Crystal, Space group, Case, Theory, Result
Au7Sr4, R-3m, -, r²SCAN+rVV10, bulk elastic modulus 55 GPa
TlSbTe2, R-3m, -, r²SCAN+rVV10, net magnetic moment μ 0.0 μB per atom
Sm18Si4As17, P-3m1, "wavelength: 633, thickness: 10", r2SCAN meta-GGA, "minimum plasma energy over polarizations 0.72 eV; intermediate-to-maximum principal plasma frequency ratio 1; R at 633 nm 36 %; plasmonic quality factor −ε1/ε2 at 633 nm 0.00; L* value 66; a* (+ red, − green) 1"
ZrIBr2, C2, interstitial H, "r²SCAN+rVV10, against HSE06's band edges", acceptor charge transition level referenced to the VBM 0.99 eV; depth ΔE of the deepest defect level from the closer of Ec and Ev 0.07 eV; formation energy of H_i⁺ at the VBM 0.49 eV